Simulation summary

Task: estimate the r²SCAN+rVV10 result for the etch step *NH + HF(g) → F (on 1 Ga) + *NH-H (HF splitting its H-F bond) on (OH + H)/GaN(10-10) (1 OH per top Ga site, 1 H per top N site) (0.99 nm² surface cell).
Answer: length of the newly formed N–H bond in the product 1.03 Å